1. low-density amorphous InGaZnO4 (5.53 g/cm³), Ga atom (neighbours O at 1.84, 1.85 and 1.86 Å; nearest metal Zn at 3.15 Å; 1.89 Å from the defect) with the most spin in its sphere at an O vacancy (charge +1; the missing O was bonded to 2 In and 1 Ga; nearest metals Ga at 1.9 Å, In at 1.9 Å, In at 2.5 Å, Zn at 3.2 Å and In at 3.5 Å): LAK on r²SCAN geometries (remark: a learned potential made the glass; this form is never the stable one in HSE06) net s spin on the atom (in its PAW sphere) 0.053 electrons, net p spin on the atom (in its PAW sphere) 0.066 electrons, net d spin on the atom (in its PAW sphere) 0.014 electrons